DFT results

Task: estimate the MS1 result for V₂IrRh (space group Cmmm) ((2+2) SL).
Answer: density of states within about 0.4 eV of the Fermi level 0.633 states/eV per atom